LaNiO2(O2) (P-1) | hybrid DFT (HSE06) | highest zone-centre vibrational wavenumber from HSE06, excluding the LO shift: 966 cm^-1 | Raman scattering efficiency of the strongest peak above 50 cm⁻¹ (HSE06): 1727.7 10⁻⁹ per cm and steradian | HSE06 Raman efficiency summed over all non-longitudinal modes above 50 cm⁻¹: 3846.3 10⁻⁹ per cm and steradian | area of the most intense Raman band as a percentage of the total spectral area (HSE06): 45 % | wavenumber of the most intense Raman band calculated with HSE06: 966 cm^-1
NbW₂Mo₈ (C2/m, #12), (010)-oriented surface | DFT (r2SCAN) | WF: 4.53 eV
Mn₃Rh₁₃ (Im-3m, #229) | DFT (r2SCAN) | volumetric mass density: 11.34 g/cm³ | ΔE vs. competing phases: 13 meV/atom | cohesive energy of the solid: 5.19 eV atom⁻¹ | density of states at the Fermi level: 1.05 per eV per atom
Fe₆IrSi (P4/mmm, #123) | DFT (r2SCAN) | red-green coordinate a* minus yellow-blue coordinate b*: -3.6
BaFeF₄ (Cmc2₁, #36) | hybrid DFT (HSE06) | computed smallest direct band-gap energy E_g,dir: 4.08 eV | computed band gap including spin-orbit coupling: 4.05 eV
TiTaMo (C2/m, #12) | r2SCAN, for the best-conducting or the mean polarisation (remark: above a zero of ε1 at 2.34 eV that is too damped to count) | energy of the first plasmon for the polarisation of highest conductivity or averaged over polarisations: 10.32 eV
RbV(HPO₃)₂ (Cmc2₁, #36) | r2SCAN+U | computed smallest direct band-gap energy E_g,dir: 1.28 eV | computed band gap including spin-orbit coupling: 1.28 eV
BaVTeO₆ (P-31c, #163) | DFT (r2SCAN) | mean free path above which phonons carry half of the heat at room temperature (Boltzmann transport, r²SCAN): 18.8 nm | four-phonon contribution to the total scattering rate of heat-carrying phonons at room temperature (BTE, r2SCAN): 5.1 %